Calculated properties

ordered Ge<sub>0.5</sub>Si<sub>0.5</sub>O<sub>2</sub> (space group C222<sub>1</sub>), point defect Va<sub>O</sub><sup>0</sup> (site 1 of 2), 24-atom simulation cell, with respect to the elemental phases
functional: GGA-PBE
defect formation enthalpy ΔH<sub>f</sub>: 3.86 eV